Calculated properties

Compound; Space group; experimental value; Method; Remark; Result
double perovskite Ba2MgWO6; -; -; Boltzmann equation in r2SCAN; -; "ratio of coherence conductivity κc to total lattice thermal conductivity κL at 300 K (BTE with the r2SCAN functional) 4.25 %; ratio of κL in the most conductive direction to that in the least conductive at 300 K (Boltzmann transport, r²SCAN) 1.00; lowest directional κL at 300 K (r2SCAN) 7.58 W/m-K; mean relative phonon linewidth at 300 K (BTE, r2SCAN) 1.58 %; r2SCAN BTE lattice thermal conductivity at 300 K, averaged over x, y and z 7.58 W/m-K"
orthorhombic ordered In0.5Al0.5N; Pna21; -; Boltzmann equation in r2SCAN; -; "ratio of coherence conductivity κc to total lattice thermal conductivity κL at 300 K (BTE with the r2SCAN functional) 0.20 %; κL,max/κL,min (r2SCAN, 300 K) 1.08; lowest directional κL at 300 K (r2SCAN) 49.74 W/m-K; mean relative phonon linewidth at 300 K (r2SCAN) 0.4 %; r2SCAN BTE lattice thermal conductivity at 300 K, averaged over x, y and z 52.06 W/m-K"
tetragonal In2GeTe; I-42d; -; Boltzmann equation in r2SCAN+rVV10; -; "ratio of coherence conductivity κc to total lattice thermal conductivity κL at 300 K (BTE with the r2SCAN functional) 1.86 %; ratio of κL in the most conductive direction to that in the least conductive at 300 K (Boltzmann transport, r²SCAN) 1.15; worst-direction phonon thermal conductivity kph at 300 K (Boltzmann transport, r2SCAN) 4.90 W/m-K; mean relative phonon linewidth at 300 K (BTE, r2SCAN) 1.04 %; r2SCAN BTE lattice thermal conductivity at 300 K, averaged over x, y and z 5.39 W/m-K"
MgBeSi2Sb4; I-4; -; Boltzmann equation in r2SCAN; -; "ratio of coherence conductivity κc to total lattice thermal conductivity κL at 300 K (BTE with the r2SCAN functional) 0.17 %; ratio of κL in the most conductive direction to that in the least conductive at 300 K (Boltzmann transport, r²SCAN) 1.09; worst-direction phonon thermal conductivity kph at 300 K (Boltzmann transport, r2SCAN) 21.07 W/m-K; mean relative phonon linewidth at 300 K (BTE, r2SCAN) 0.42 %; r2SCAN BTE lattice thermal conductivity at 300 K, averaged over x, y and z 22.40 W/m-K"
scheelite-type KTcO4; I41/a; -; Boltzmann equation in r2SCAN; -; "ratio of coherence conductivity κc to total lattice thermal conductivity κL at 300 K (BTE with the r2SCAN functional) 24.85 %; ratio of κL in the most conductive direction to that in the least conductive at 300 K (Boltzmann transport, r²SCAN) 1.02; worst-direction phonon thermal conductivity kph at 300 K (Boltzmann transport, r2SCAN) 0.89 W/m-K; mean relative phonon linewidth at 300 K (BTE, r2SCAN) 6.38 %; κl,avg at T = 300 K (r²SCAN) 0.905 W/m-K"
rhombohedral NaInS2; R-3m; -; Boltzmann equation in r2SCAN+rVV10; -; "ratio of coherence conductivity κc to total lattice thermal conductivity κL at 300 K (BTE with the r2SCAN functional) 5.00 %; ratio of κL in the most conductive direction to that in the least conductive at 300 K (Boltzmann transport, r²SCAN) 1.77; worst-direction phonon thermal conductivity kph at 300 K (Boltzmann transport, r2SCAN) 2.15 W/m-K; mean relative phonon linewidth at 300 K (BTE, r2SCAN) 3.20 %; r2SCAN BTE lattice thermal conductivity at 300 K, averaged over x, y and z 3.25 W/m-K"
ZnTe; -; thermal conductivity 0.18 W/(cm K), or 18 W/(m K) (300 K, lattice part); Boltzmann equation in r2SCAN; -; "ratio of coherence conductivity κc to total lattice thermal conductivity κL at 300 K (BTE with the r2SCAN functional) 0.65 %; ratio of κL in the most conductive direction to that in the least conductive at 300 K (Boltzmann transport, r²SCAN) 1.00; worst-direction phonon thermal conductivity kph at 300 K (Boltzmann transport, r2SCAN) 18.97 W/m-K; mean relative phonon linewidth at 300 K (r2SCAN) 1.0 %; r2SCAN BTE lattice thermal conductivity at 300 K, averaged over x, y and z 18.97 W/m-K"
ilmenite KSbO3; -; -; Boltzmann equation in r2SCAN; -; "ratio of coherence conductivity κc to total lattice thermal conductivity κL at 300 K (BTE with the r2SCAN functional) 3.29 %; κL,max/κL,min (r2SCAN+vdW, 300 K) 2.98; lowest directional κL at 300 K (r2SCAN+vdW) 2.73 W/m-K; average frequency-normalised phonon broadening at 300 K from r2SCAN including dispersion interactions 1.64 %; average lattice thermal conductivity at 300 K (r2SCAN, dispersion-corrected for layered and chain structures) 6.33 W/m-K"
orthorhombic ZnSiAsP; I212121; -; Boltzmann equation in r2SCAN; -; "ratio of coherence conductivity κc to total lattice thermal conductivity κL at 300 K (BTE with the r2SCAN functional) 0.41 %; ratio of κL in the most conductive direction to that in the least conductive at 300 K (Boltzmann transport, r²SCAN) 1.08; worst-direction phonon thermal conductivity kph at 300 K (Boltzmann transport, r2SCAN) 19.06 W/m-K; mean relative phonon linewidth at 300 K (BTE, r2SCAN) 0.71 %; κl,avg at T = 300 K (r²SCAN) 19.9 W/m-K"
Mg2GaPN4; Pmn21; -; Boltzmann equation in r2SCAN; -; "ratio of coherence conductivity κc to total lattice thermal conductivity κL at 300 K (BTE with the r2SCAN functional) 0.49 %; ratio of κL in the most conductive direction to that in the least conductive at 300 K (Boltzmann transport, r²SCAN) 1.52; lowest directional κL at 300 K (r2SCAN) 33.1 W/m-K; mean relative phonon linewidth at 300 K (BTE, r2SCAN) 0.56 %; r2SCAN BTE lattice thermal conductivity at 300 K, averaged over x, y and z 43.46 W/m-K"
trigonal Tm2O2(CN2); P-3m1; -; Boltzmann equation in r2SCAN; -; "ratio of coherence conductivity κc to total lattice thermal conductivity κL at 300 K (BTE with the r2SCAN functional) 2.54 %; ratio of κL in the most conductive direction to that in the least conductive at 300 K (Boltzmann transport, r²SCAN) 1.69; worst-direction phonon thermal conductivity kph at 300 K (Boltzmann transport, r2SCAN) 6.14 W/m-K; mean relative phonon linewidth at 300 K (BTE, r2SCAN) 1.83 %; κl,avg at T = 300 K (r²SCAN) 8.95 W/m-K"
gamma-LiBO2; -; -; Boltzmann equation in r2SCAN; -; "ratio of coherence conductivity κc to total lattice thermal conductivity κL at 300 K (BTE with the r2SCAN functional) 1.34 %; ratio of κL in the most conductive direction to that in the least conductive at 300 K (Boltzmann transport, r²SCAN) 1.09; worst-direction phonon thermal conductivity kph at 300 K (Boltzmann transport, r2SCAN) 34.55 W/m-K; mean relative phonon linewidth at 300 K (BTE, r2SCAN) 0.78 %; r2SCAN BTE lattice thermal conductivity at 300 K, averaged over x, y and z 35.58 W/m-K"
orthorhombic ordered Ba0.5Ca0.5O; Pnma; -; Boltzmann equation in r2SCAN; -; "ratio of coherence conductivity κc to total lattice thermal conductivity κL at 300 K (BTE with the r2SCAN functional) 9.68 %; ratio of κL in the most conductive direction to that in the least conductive at 300 K (Boltzmann transport, r²SCAN) 1.51; lowest directional κL at 300 K (r2SCAN) 3.09 W/m-K; mean relative phonon linewidth at 300 K (BTE, r2SCAN) 2.85 %; r2SCAN BTE lattice thermal conductivity at 300 K, averaged over x, y and z 3.69 W/m-K"
orthorhombic Mg3MoN4; Pmn21; -; Boltzmann equation in r2SCAN; -; "ratio of coherence conductivity κc to total lattice thermal conductivity κL at 300 K (BTE with the r2SCAN functional) 0.68 %; ratio of κL in the most conductive direction to that in the least conductive at 300 K (Boltzmann transport, r²SCAN) 1.27; lowest directional κL at 300 K (r2SCAN) 34.0 W/m-K; mean relative phonon linewidth at 300 K (BTE, r2SCAN) 0.66 %; r2SCAN BTE lattice thermal conductivity at 300 K, averaged over x, y and z 39.43 W/m-K"
LuOF; P21/c; -; Boltzmann equation in r2SCAN+rVV10; -; "ratio of coherence conductivity κc to total lattice thermal conductivity κL at 300 K (BTE with the r2SCAN functional) 4.00 %; κL,max/κL,min (r2SCAN+vdW, 300 K) 1.66; lowest directional κL at 300 K (r2SCAN+vdW) 5.84 W/m-K; average frequency-normalised phonon broadening at 300 K from r2SCAN including dispersion interactions 1.8 %; r2SCAN BTE lattice thermal conductivity at 300 K, averaged over x, y and z 7.93 W/m-K"
tetragonal ZnBeTe2; P-4m2; -; Boltzmann equation in r2SCAN+rVV10; -; "ratio of coherence conductivity κc to total lattice thermal conductivity κL at 300 K (BTE with the r2SCAN functional) 0.19 %; ratio of κL in the most conductive direction to that in the least conductive at 300 K (Boltzmann transport, r²SCAN) 1.20; worst-direction phonon thermal conductivity kph at 300 K (Boltzmann transport, r2SCAN) 18.86 W/m-K; mean relative phonon linewidth at 300 K (BTE, r2SCAN) 0.50 %; r²SCAN+rVV10 κl,avg at T = 300 K 21.38 W/m-K"
Bi2Te2Se; R-3m; thermal conductivity 1.56 W/(m K); Boltzmann equation in r2SCAN+rVV10; relaxed again to a volume 8% larger than its try's; "ratio of coherence conductivity κc to total lattice thermal conductivity κL at 300 K (BTE with the r2SCAN functional) 6.00 %; ratio of κL in the most conductive direction to that in the least conductive at 300 K (Boltzmann transport, r²SCAN) 3.41; worst-direction phonon thermal conductivity kph at 300 K (Boltzmann transport, r2SCAN) 0.72 W/m-K; mean relative phonon linewidth at 300 K (BTE, r2SCAN) 3.10 %; r2SCAN BTE lattice thermal conductivity at 300 K, averaged over x, y and z 1.87 W/m-K"
Rb2SnP2; Ibam; -; Boltzmann equation in r2SCAN+rVV10; -; "ratio of coherence conductivity κc to total lattice thermal conductivity κL at 300 K (BTE with the r2SCAN functional) 11.37 %; ratio of κL in the most conductive direction to that in the least conductive at 300 K (Boltzmann transport, r²SCAN) 2.82; worst-direction phonon thermal conductivity kph at 300 K (Boltzmann transport, r2SCAN) 0.59 W/m-K; mean relative phonon linewidth at 300 K (BTE, r2SCAN) 3.88 %; r2SCAN BTE lattice thermal conductivity at 300 K, averaged over x, y and z 1.03 W/m-K"
orthorhombic LaSb3O9; Cmcm; -; Boltzmann equation in r2SCAN; -; "ratio of coherence conductivity κc to total lattice thermal conductivity κL at 300 K (BTE with the r2SCAN functional) 5.00 %; ratio of κL in the most conductive direction to that in the least conductive at 300 K (Boltzmann transport, r²SCAN) 1.71; worst-direction phonon thermal conductivity kph at 300 K (Boltzmann transport, r2SCAN) 5.21 W/m-K; mean relative phonon linewidth at 300 K (BTE, r2SCAN) 1.30 %; κl,avg at T = 300 K (r²SCAN) 6.98 W/m-K"
tetragonal Ba2Fe2OS2F2; I4/mmm; -; Boltzmann equation in r2SCAN; -; "ratio of coherence conductivity κc to total lattice thermal conductivity κL at 300 K (BTE with the r2SCAN functional) 6.90 %; mean relative phonon linewidth at 300 K (BTE, r2SCAN) 3.61 %"
rhombohedral HfSnO3; R-3; -; Boltzmann equation in r2SCAN+rVV10; -; "ratio of coherence conductivity κc to total lattice thermal conductivity κL at 300 K (BTE with the r2SCAN functional) 1.39 %; mean relative phonon linewidth at 300 K (BTE, r2SCAN) 1.80 %; r2SCAN BTE lattice thermal conductivity at 300 K, averaged over x, y and z 13.07 W/m-K"
tetragonal ordered AlAs0.5P0.5; P-4m2; -; Boltzmann equation in r2SCAN+rVV10; -; "ratio of coherence conductivity κc to total lattice thermal conductivity κL at 300 K (BTE with the r2SCAN functional) 0.00 %; ratio of κL in the most conductive direction to that in the least conductive at 300 K (Boltzmann transport, r²SCAN) 1.27; worst-direction phonon thermal conductivity kph at 300 K (Boltzmann transport, r2SCAN) 54.48 W/m-K; mean relative phonon linewidth at 300 K (BTE, r2SCAN) 0.40 %; r²SCAN+rVV10 κl,avg at T = 300 K 64.23 W/m-K"
hexagonal YAuO2; P63/mmc; -; Boltzmann equation in r2SCAN; -; "ratio of coherence conductivity κc to total lattice thermal conductivity κL at 300 K (BTE with the r2SCAN functional) 1.68 %; ratio of κL in the most conductive direction to that in the least conductive at 300 K (Boltzmann transport, r²SCAN) 1.01; worst-direction phonon thermal conductivity kph at 300 K (Boltzmann transport, r2SCAN) 8.93 W/m-K; mean relative phonon linewidth at 300 K (BTE, r2SCAN) 2.72 %; κl,avg at T = 300 K (r²SCAN) 9.01 W/m-K"
trigonal CaIr2P2; P3221; -; Boltzmann equation in r2SCAN+rVV10; -; "ratio of coherence conductivity κc to total lattice thermal conductivity κL at 300 K (BTE with the r2SCAN functional) 2.78 %; ratio of κL in the most conductive direction to that in the least conductive at 300 K (Boltzmann transport, r²SCAN) 1.65; worst-direction phonon thermal conductivity kph at 300 K (Boltzmann transport, r2SCAN) 4.10 W/m-K; mean relative phonon linewidth at 300 K (BTE, r2SCAN) 0.97 %; r2SCAN BTE lattice thermal conductivity at 300 K, averaged over x, y and z 4.99 W/m-K"